DFT results

According to r2SCAN+rVV10 on r2SCAN geometries, one impact of a neutral 25 eV Ne atom on Si(100)-(2×1), with one Br on each dimer atom (incident along the normal, aimed at a point 0.1 Å from the highest Si atom, on a line that passes 0.77 Å from Br 2.1 Å above the top and 0.10 Å from Si at the top, slab at 0 K, at the moment of the greatest force on the projectile) (remark: not checked against measurements; one trajectory, not a mean) has a potential energy (relative to the slab at rest and the projectile far away) of 14.78 eV.